Calculated properties

PbS<sub>3</sub> (No. 11), at 6 GPa by r2SCAN+rVV10 → volume 21.3 Å³ per atom